When a (110)-oriented surface of orthorhombic CuMnCrO4 (No. 74) (terminated by half a plane of Cu, with MnCrO2 beneath, from the bulk band edges) is calculated with DFT-r2SCAN, the EA is 4.08 eV.
We ran r²SCAN+U on the (001) surface of V2SiO5 (Fddd) (ending in half a plane of V over 2 O, from the bulk band edges) and found that its EA is 4.02 eV.
We ran DFT-r2SCAN on a (011)-oriented surface of triclinic CuAuF5 (No. 2) (F-terminated, with F and CuAuF beneath, from the bulk band edges) and found that its EA is 7.03 eV.
When a (10-11)-oriented surface of paraelectric BaAl2O4 (terminated by half a plane of O, with O and Al beneath, from the bulk band edges) is calculated with DFT-r2SCAN, the EA is 1.99 eV.
When a (110)-oriented surface of monoclinic NaInW2O8 (No. 13) (terminated by half a plane of O, with half a plane of O, WO, In, half a plane of O and 2 O beneath, from the bulk band edges) is calculated with DFT-HSE06, the EA is 4.20 eV.
When a (11-20)-oriented surface of hexagonal Nd3CuSnS7 (No. 173) (terminated by half a plane of Cu2Sn2S2, with 2 S beneath, from the bulk band edges) is calculated with DFT-HSE06 (remark: 4f levels left out), the EA is 3.43 eV.
We ran r²SCAN+rVV10 on a (001)-oriented surface of monoclinic Rb2ZnI4 (No. 11) (Rb-terminated, with I beneath, from the bulk band edges) and found that its EA is -0.03 eV.
We ran DFT-HSE06 on the (103) surface of AgCuHgGeS4 (I-4) (ending in Ag over S, from the bulk band edges) and found that its EA is 5.01 eV.
When a (100)-oriented surface of monoclinic Nd7S6Cl9 (No. 13) (terminated by half a plane of Cl, with Cl and Nd beneath, from the bulk band edges) is calculated with DFT-HSE06 (remark: 4f levels left out), the EA is 2.77 eV.
We ran DFT-HSE06 on a (111)-oriented surface of monoclinic Mg3MnO2(BO3)2 (No. 12) (O-terminated, with half a plane of Mg2B2, O, O, O and MgMn beneath, from the bulk band edges) and found that its EA is 4.98 eV.
We ran r²SCAN+rVV10 on a (011)-oriented surface of triclinic Pb(AsF6)F (No. 2) (PbF-terminated, with F beneath, from the bulk band edges) and found that its EA is 3.32 eV.
We ran r²SCAN+rVV10 on a (114)-oriented surface of tetragonal AgIn3P2Se2 (No. 115) (AgIn3P2Se2-terminated, with AgIn3P2Se2 beneath, from the bulk band edges) and found that its EA is 4.87 eV.
When a (11-1)-oriented surface of monoclinic Be2Sn2AsP3 (No. 5) (P-terminated, with Sn beneath, from the bulk band edges) is calculated with DFT-r2SCAN, the EA is 4.24 eV.
We ran r²SCAN+rVV10 on a (11-1)-oriented surface of monoclinic CdSnSbP (No. 9) (terminated by half a plane of Sb, with Cd beneath, from the bulk band edges) and found that its EA is 4.56 eV.
When the (010) surface of orthorhombic SiAs2 (Pbam) (ending in As over 2 As, from the bulk band edges) is calculated with r²SCAN+rVV10, the EA is 3.98 eV.
We ran DFT-r2SCAN on a (010)-oriented surface of monoclinic CuV4O11 (No. 8) (CuV4O11-terminated, with CuV4O11 beneath, from the bulk band edges) and found that its EA is 6.70 eV.
We ran DFT-HSE06 on a (01-11)-oriented surface of trigonal BaCoO2 (No. 152) (terminated by half a plane of O, with half a plane of Ba, half a plane of O and Co beneath, from the bulk band edges) and found that its EA is 1.28 eV.
When a (110)-oriented surface of beta-cristobalite SiO2 (No. 227) (terminated by half a plane of O, with SiO beneath, from the bulk band edges) is calculated with DFT-HSE06, the EA is 4.13 eV. Experiment gives SiO2 (amorphous) an electron affinity of 0.9 eV (298 K).
We ran r²SCAN+rVV10 on a (100)-oriented surface of beta-TeO2 (Te-terminated, with O beneath, from the bulk band edges) and found that its EA is 2.69 eV.
When a (010)-oriented surface of orthorhombic Ca2HfS4 (No. 65) (terminated by half a plane of HfS2, with S beneath, from the bulk band edges) is calculated with DFT-HSE06, the EA is 4.03 eV.
We ran r²SCAN+U on a (10-11)-oriented surface of trigonal BaMgNiF6 (No. 163) (F-terminated, with F and Ni beneath, from the bulk band edges) and found that its EA is 2.00 eV.
When a (121)-oriented surface of tetragonal La2IrO5 (No. 87) (O-terminated, with O and LaIrO beneath, from the bulk band edges) is calculated with DFT-HSE06, the EA is 4.12 eV.
We ran r²SCAN+rVV10 on the (0001) surface of Ag2PtF6 (R-3) (ending in 3 F over Ag, from the bulk band edges) and found that its EA is 5.07 eV.
We ran r²SCAN+rVV10 on a (111)-oriented surface of orthorhombic TlI (I-terminated, with Tl beneath, from the bulk band edges) and found that its EA is 3.35 eV. In the lab, TlI (Cmcm) shows an electron affinity of 3 eV (p-type).